crystal	symmetry	system	theory	theoretical bandgap energy [eV]
monoclinic LiInBr2I2	P2/m	+1% biaxial strain in the (100) plane	HSE06@PBE	2.30